At the r2SCAN level, a (100) surface slab of ScHfCu (t ≈ 8 Å, outermost Cu atoms replaced with Ni) shows an E_vac − E_F of 3.6 eV.